Simulation summary

Q: What does DFT (PBEsol) give for the (11-20) facet of trigonal MnPbTeO6 in P312, trigonal (5.1 Å film) (remark: not the ground state)?
A: The magnetization M is 0.3 μB/atom.

Task: estimate the v2-sregTM result for tetragonal CeZn2Al2 in I4/mmm, tetragonal.
Answer: magnetization M 0.2 μB/atom